DFT results

r²SCAN+rVV10 predicts that Nd₂TeS₂ (#164) (at a temperature of 300 K) has a cubic anharmonic force as a percentage of the harmonic force at classical thermal displacements of 19, a 4ph percentage of the scattering rate of heat-carrying modes of 10 and a percentage of lattice thermal conductivity from wave-like tunnelling of 2.
DFT (r2SCAN) gives MgZn₂O₃ (#9) (at a temperature of 600 K) a cubic anharmonic force as a percentage of the harmonic force at classical thermal displacements of 29 and a 4ph percentage of the scattering rate of heat-carrying modes of 14.
DFT (r2SCAN) gives ST12 germanium (at a temperature of 300 K) a cubic anharmonic force as a percentage of the harmonic force at classical thermal displacements of 17, a 4ph percentage of the scattering rate of heat-carrying modes of 6 and a percentage of lattice thermal conductivity from wave-like tunnelling of 0.00.
DFT (r2SCAN) predicts that Be₂SnGeAs₄ (#82) (at a temperature of 300 K) has a cubic anharmonic force as a percentage of the harmonic force at classical thermal displacements of 15, a 4ph percentage of the scattering rate of heat-carrying modes of 6 and a percentage of lattice thermal conductivity from wave-like tunnelling of 0.00.
DFT (r2SCAN) gives BaMg2(PO4)2 (R-3) (at 300 K) a cubic anharmonic force as a percentage of the harmonic force at classical thermal displacements of 14, a 4ph percentage of the scattering rate of heat-carrying modes of 9 and a percentage of lattice thermal conductivity from wave-like tunnelling of 7.
r²SCAN+U gives SrMn₄O₈ (#12) (at a temperature of 600 K) a cubic anharmonic force as a percentage of the harmonic force at classical thermal displacements of 19, a 4ph percentage of the scattering rate of heat-carrying modes of 13 and a percentage of lattice thermal conductivity from wave-like tunnelling of 11.
DFT (r2SCAN) predicts that chalcopyrite silver indium disulfide (#122) (at a temperature of 300 K) has a cubic anharmonic force as a percentage of the harmonic force at classical thermal displacements of 24, a 4ph percentage of the scattering rate of heat-carrying modes of 39 and a percentage of lattice thermal conductivity from wave-like tunnelling of 11.
DFT (r2SCAN) gives VFeRuAl (#216) (at a temperature of 600 K) a cubic anharmonic force as a percentage of the harmonic force at classical thermal displacements of 13, a 4ph percentage of the scattering rate of heat-carrying modes of 8 and a percentage of lattice thermal conductivity from wave-like tunnelling of 1.
DFT (r2SCAN) predicts that BiGa₂S₄ (#126) (at a temperature of 300 K) has a cubic anharmonic force as a percentage of the harmonic force at classical thermal displacements of 17, a 4ph percentage of the scattering rate of heat-carrying modes of 7 and a percentage of lattice thermal conductivity from wave-like tunnelling of 4.
r²SCAN+rVV10 gives chalcopyrite MgSnAs2 (I-42d) (at 300 K) a cubic anharmonic force as a percentage of the harmonic force at classical thermal displacements of 19, a 4ph percentage of the scattering rate of heat-carrying modes of 11 and a percentage of lattice thermal conductivity from wave-like tunnelling of 1.
DFT (r2SCAN) gives Cu2FeInS4 (I-42m) (at 300 K) a cubic anharmonic force as a percentage of the harmonic force at classical thermal displacements of 22, a 4ph percentage of the scattering rate of heat-carrying modes of 20 and a percentage of lattice thermal conductivity from wave-like tunnelling of 1.
DFT (r2SCAN) predicts that yttrium disulfide (#12) (at a temperature of 600 K) has a cubic anharmonic force as a percentage of the harmonic force at classical thermal displacements of 25, a 4ph percentage of the scattering rate of heat-carrying modes of 8 and a percentage of lattice thermal conductivity from wave-like tunnelling of 5.